CoO8I2 (space group R-3), sheet, 2 layers by rev-vdW-DF2 -> total magnetic moment per atom 0.1 μB/atom
MnFeTe₂ (space group P3̄m1), (101̄0) surface plane, 7.0 Å film by DFT-LDA -> total magnetic moment per atom 1.1 μB/atom
Sr6MgCdIr2O12 (space group R32) by DFT-LDA -> total magnetic moment per atom 0.1 μB/atom
Heusler MnCo₂Si, (110) surface plane, 7.9 Å film by r2SCAN+rVV10 -> total magnetic moment per atom 1.3 μB/atom
BeCo (space group Pm-3m), (110) surface, 10.9 Å film by DFT (PBEsol) -> total magnetic moment per atom 0.2 μB/atom
Sr₂CoMnO₅ (space group P4/mmm) by r2SCAN meta-GGA -> total magnetic moment per atom 0.7 μB/atom
RbFeS₂ (space group C2/c), (001) surface plane, 9.5 Å film by DFT (PBEsol) -> total magnetic moment per atom 0.5 μB/atom
CoAl (cobalt aluminide) (space group P6̄m2), (112̄0) surface plane, 5.4 Å film by DFT-LDA -> total magnetic moment per atom 0.3 μB/atom
MnPdGe, (101̄0) thin film, about 10 Å thick, with Pt for the outermost Pd by DFT-LDA -> total magnetic moment per atom 1.1 μB/atom
1T-chromium ditelluride, 2D slab, 3 layers by DFT-LDA -> total magnetic moment per atom 0.8 μB/atom
Fe₃Co₂NiSn₆ (space group Cmmm) by DFT-LDA -> total magnetic moment per atom 0.4 μB/atom
FeAlF₅ (space group Immm) by DFT (PBE) -> total magnetic moment per atom 0.6 μB/atom
MnBi₂Te₄ (space group R3̄m), 2D slab, 2 layers by TPSS -> total magnetic moment per atom 0.7 μB/atom
PbMnCl2I2 (space group P2/m), sheet, 2 layers by DFT (PBE) -> total magnetic moment per atom 0.8 μB/atom
Pt₂Pd₃, (100) thin film, about 8 Å thick ({211} on the underlying cubic axes), with Ru for the outermost Pd by DFT (PBEsol) -> total magnetic moment per atom 0.3 μB/atom
FeCoN (space group Pmn2₁), (100) surface plane, 5.6 Å film by DFT (PBE) -> total magnetic moment per atom 0.8 μB/atom
Mo₄GaS₈ (space group F4̄3m), (001) surface plane, 14.5 Å film by DFT (PBEsol) -> total magnetic moment per atom 0.0 μB/atom
Fe2AsCl (space group P4mm), sheet, 3 layers by DFT-LDA -> total magnetic moment per atom 1.2 μB/atom
CeRuPO (space group P4/nmm), (100) surface plane, 7.9 Å film by DFT (PBEsol) -> total magnetic moment per atom 0.1 μB/atom
hcp cobalt (space group P6₃/mmc), (101̄0) surface plane, 8.5 Å film by RPBE -> total magnetic moment per atom 1.7 μB/atom
FeCoNi (space group P3m1), (11-20) surface, 4.9 Å film by DFT (PBEsol) -> total magnetic moment per atom 1.7 μB/atom
Ni (nickel), (001) surface plane, 5.2 Å film by DFT-LDA -> total magnetic moment per atom 0.7 μB/atom
AlVSe₄ (space group P2/m), 2D slab, 2 layers by optB86b-vdW -> total magnetic moment per atom 0.0 μB/atom
Pd₃Ni (space group C2/c), (001) surface plane, 4.4 Å film by DFT (PBEsol) -> total magnetic moment per atom 0.5 μB/atom
CoPd3 (space group Pm-3m) by DFT (PBE) -> total magnetic moment per atom 0.8 μB/atom [experiment: CoPd3 (phase not stated): saturation moment per atom = 0.85 μB (extrapolated to 0 K and infinite field, magnetic induction)]
bcc iron (space group Im3̄m), (001) surface plane, 8.5 Å film by DFT (PBE) -> total magnetic moment per atom 2.7 μB/atom
ScFeCl₆, 2D slab by HSE03 -> total magnetic moment per atom 0.6 μB/atom
Gd₂O₃ (gadolinium oxide), (0001) thin film, about 12 Å thick by DFT (PBEsol) -> total magnetic moment per atom 2.8 μB/atom
L12 Fe₃Ge, (111) surface plane, 4.1 Å film by revPBE -> total magnetic moment per atom 1.7 μB/atom
CsTiI₂Cl (space group P4/mmm) by DFT (PBEsol) -> total magnetic moment per atom 0.4 μB/atom
WVSe₄, 2D slab by r2SCAN meta-GGA -> total magnetic moment per atom 0.2 μB/atom
ReAg₂Cl₆ (space group R3̄) by vdW-DF-C09 -> total magnetic moment per atom 0.3 μB/atom